DFT results

Ba2AgIn3Sn4 (space group P-4m2, tetragonal), neutral In vacancy defect (4-fold site), 30-atom cell, from the pure elements by r2SCAN+SOC (remark: doubtful: it includes the strain energy of another functional's geometry) → E_f 0.08 eV
MnPt3Sb8 (space group R-3, rhombohedral), neutral Sb vacancy defect (next to 3 Pt and 1 Sb), 24-atom cell, from the pure elements by r²SCAN (remark: not the ground state) → E_f 2.70 eV
CoAu2CuSn4 (space group P3m1), neutral Au vacancy (next to 1 Au, 1 Cu and 6 Sn), 32-atom cell, from the pure elements by PBEsol → E_f 0.79 eV
B4PAsSb2 (space group I-42m, tetragonal), neutral Sb-on-As antisite, 32-atom cell, from the pure elements by PBEsol → E_f 0.64 eV